First-principles data

With r2SCAN, we obtain for a Zn atom (bonded to 3 O; to 4 O without the defect; 2.70 Å from the defect) at an O vacancy holding one H (charge +1; as H on metal; the missing O was bonded to 2 Ga and 1 Zn; nearest metals Ga at 1.8 Å, Ga at 2.1 Å, Zn at 2.7 Å, In at 3.6 Å and In at 3.9 Å) in low-density a-InGaZnO₄ (ρ = 5.24 g/cm³) (remark: not checked against measurements; a learned potential made the glass; without the cell's charged background, about 0.2 eV higher per unit of positive charge; with the core hole its sign may differ) an initial-state Zn 1s binding-energy shift (relative to its element's mean in the defect-free film) of 0.65 eV and an initial-state Zn 1s binding-energy shift (relative to the same atom without the defect) of 0.83 eV.